PBE predicts that Mg2 Sb2 Sr1 (P-3m1, trigonal) has a bulk modulus of 38 GPa.
PET-OMat-S (machine-learned potential) gives In1 Mn3 Sb1 Ti3 (Amm2, orthorhombic) a bulk modulus of 78 GPa.
PBEsol predicts that ordered W0.5Mo0.5Ru3 (P-6m2, hexagonal) has a bulk modulus of 334 GPa.
LDA gives ordered InTe0.5Se0.5 (R3m, rhombohedral) a bulk modulus of 27 GPa.
PBE gives ordered In0.2Sc0.8N (R-3m, rhombohedral) a bulk modulus of 191 GPa.
PET-OMAD-S (machine-learned potential) gives ZrNb2CN2 (P3m1) a bulk modulus of 265 GPa.
PET-OMat-S (machine-learned potential) gives ordered Al0.5In0.5Co3N (P4/mmm, tetragonal) a bulk modulus of 189 GPa.
PET-OMAD-S (machine-learned potential) gives Ge1 O3 Sn1 (Pm-3m, cubic) a bulk modulus of 168 GPa.
PET-MAD-S 1.6+D3(BJ) (machine-learned potential) gives ZnO (zinc(II) oxide) (F-43m, cubic) a bulk modulus of 150 GPa. Experimentally, ZnO (wurtzite, P63mc) has a bulk modulus of 142.4 GPa.
GFN1-xTB (tight binding) predicts that ordered Ga0.8Al0.2N (R3m, rhombohedral) has a bulk modulus of 98 GPa.
PET-OMat-S (machine-learned potential) gives LiAg (Pm-3m) (on the lattice of ScAg) a bulk modulus of 12 GPa.
MACE-MPA-0 (machine-learned potential) predicts that InScN2 (P3m1) has a bulk modulus of 110 GPa.